1. CFeSi (C2/m), ferromagnetic (010) sheets with alternating magnetization: PBEsol net magnetic moment 0.00 μB/atom
2. CoFe$_{3}$Pd$_{2}$ (C2/m): AM05+SOC net magnetic moment 1.74 μB/atom
3. TiMnCo4Pb2 (P4/nmm): r2SCAN net magnetic moment 0.91 μB/atom
4. Co$_{15}$FeNi$_{4}$ (P4/mmm), external pressure of 7.5 GPa: MS-B86bl net magnetic moment 1.58 μB/atom
5. BaCaMnO$_{4}$ (I4mm), +1.5% [001] uniaxial strain: HSE06 net magnetic moment 0.00 μB/atom
6. Ba$_{2}$HO$_{3}$V (Immm): BEEF-vdW net magnetic moment 0.00 μB/atom
7. Cr$_{3}$Fe$_{5}$ (Cmmm), (001) plane strained biaxially by +2%, remaining dimensions unchanged: mBEEF (remark: doubtful) net magnetic moment 0.27 μB/atom
8. Ag$_{6}$Au$_{2}$Mn (P$\bar{1}$), -2% [100] uniaxial strain: HISS net magnetic moment 0.52 μB/atom
9. Fe$_{3}$Mn$_{2}$Ni (C2/m), external pressure of 9 GPa: PBEsol+SOC net magnetic moment 0.08 μB/atom
10. B$_{2}$CoO$_{6}$Sr$_{2}$ (C2/m), (001) plane strained biaxially by +3%, remaining dimensions unchanged: BEEF-vdW net magnetic moment 0.27 μB/atom
11. MnIr2Ge (Fm-3m): LDA (VWN) net magnetic moment 1.20 μB/atom
12. Ru3Co2 (I4/mmm), +1.2% uniaxial strain along [001]: PBEsol (remark: doubtful) net magnetic moment 0.46 μB/atom
13. Cr$_{2}$MnO$_{8}$Ti (Cm): N12 net magnetic moment 0.58 μB/atom
14. MgO$_{12}$V$_{5}$ (C2), +2% [100] uniaxial strain, lateral dimensions fixed: HSE12s net magnetic moment 0.17 μB/atom
15. FeGa$_{2}$Ir$_{3}$ (P4/mmm): PBEsol net magnetic moment 0.66 μB/atom
16. Co (cobalt) (Fm$\bar{3}$m), parallel spins: LDA net magnetic moment 1.60 μB/atom; vs measured: Co (fcc, Fm-3m): saturation moment per atom 1.74 μB (saturation magnetization)